Simulation summary

Formula  Symmetry  Theory  Density of electronic states g(E) within roughly 0.2 eV on either side of the Fermi level [states/eV per atom]
La6C2InSb  Fm-3m  LAK  0.468